DFT results

formula & symmetry & case & functional & remark & result \\
\hline
CdZnAsBr & R3m & - & PBEsol+D3(BJ) & without LO-TO splitting & ω_max(Γ) 251 cm-1 \\
YCuOSe & R3m & - & MACE-MPA-0 (machine-learned potential) & - & cell volume per atom 18.3 A^3/atom \\
WSiC₂ & P6₃mc & - & DFT (PBE) & - & crystal density 8.308 g/cc; nearest-neighbor distance averaged over all atoms 1.940 angstrom; unit-cell edge length a 3.109 angstrom; c-axis length 11.27 angstrom; average of the 4 shortest interatomic distances from the W site 2.064 angstrom \\
FeNiB2 & Amm2 & +2.4% biaxial strain in the (001) plane & DFT (PBE) & doubtful & E(ε) − E(0) 12.79 meV atom⁻¹ \\